First-principles data

| compound | symmetry | system | functional | remark | result |
|---|---|---|---|---|---|
| A15 Ti3Au | - | - | LDA | - | density of states within about 0.4 eV of the Fermi level 1.133 states/eV per atom |
| orthorhombic Ta5Ge3 | Fmmm, orthorhombic | neutral Ta vacancy (V_Ta) (4-fold site), 32-atom supercell | r2SCAN | - | density of states within about 0.4 eV of the Fermi level 0.355 states/eV per atom |
| rhombohedral In4Ga4Sb3AsBi4 | R3m, rhombohedral | - | optB88-vdW | - | density of states within about 0.4 eV of the Fermi level 0.129 states/eV per atom |
| tetragonal ZrAl3 | - | - | PBEsol | - | density of states within about 0.4 eV of the Fermi level 0.271 states/eV per atom |
| α-Ta2C | P-3m1 | neutral C vacancy, 27-atom cell | PBE | - | density of states within about 0.4 eV of the Fermi level 0.393 states/eV per atom |
| Zr2CS MAX phase | P63/mmc | Se substituting for S, 1 in 8 | PBEsol | - | density of states within about 0.4 eV of the Fermi level 0.219 states/eV per atom |
| rutile CrO2 | P42/mnm | neutral O vacancy, 24-atom cell | PBE | - | density of states within about 0.4 eV of the Fermi level 0.353 states/eV per atom; spin polarisation near the Fermi level 98.49 %; net spin moment of the cell 18 μB; largest spin moment on one atom 2.373 μB |
| monoclinic Ag9In2Sn | P2/m, monoclinic | Cu substitutional on Ag (Cu_Ag) (site 4 of 4), 1/18 substitution | PBE | - | density of states within about 0.4 eV of the Fermi level 0.289 states/eV per atom |
| tetragonal TaSTe | I-4m2, tetragonal | neutral Ta vacancy (V_Ta), 24-atom supercell | LDA | doubtful | density of states within about 0.4 eV of the Fermi level 0.466 states/eV per atom |
| trigonal ZrTi2N3 | P-3m1, trigonal | neutral Ti vacancy (V_Ti), 24-atom supercell | PBEsol | - | density of states within about 0.4 eV of the Fermi level 0.339 states/eV per atom |
| trigonal HfTiSe2Te2 | P3m1, trigonal | - | LDA | doubtful | density of states within about 0.4 eV of the Fermi level 0.327 states/eV per atom |
| trigonal Co3Ag3Cu3InPd2 | P3m1, trigonal | - | PBE | - | density of states within about 0.4 eV of the Fermi level 0.705 states/eV per atom; spin polarisation near the Fermi level -52.44 %; largest spin moment on one atom 1.665 μB |
| HfZr3CN3 | Pmmm | - | PBEsol | - | density of states within about 0.4 eV of the Fermi level 0.294 states/eV per atom |
| cubic Th4As3P | Im-3m, cubic | - | PBEsol | - | density of states within about 0.4 eV of the Fermi level 0.704 states/eV per atom; shear modulus (Hill average) 47.67 GPa; Young's modulus (Hill average) 124.7 GPa; highest zone-centre vibration of the computed cell 186.9 cm⁻¹; Poisson's ratio (Hill average) 0.308; longitudinal speed of sound in a polycrystal 4.006 km/s |
| B2 IrAl | - | neutral Al on the Ir site (Al_Ir), 32-atom supercell | PBE | doubtful | density of states within about 0.4 eV of the Fermi level 0.269 states/eV per atom |
| GaAl5As2P4 | Cm | Se substituting for P (site 2 of 4), 1 in 12 | PBE | - | density of states within about 0.4 eV of the Fermi level 0.195 states/eV per atom |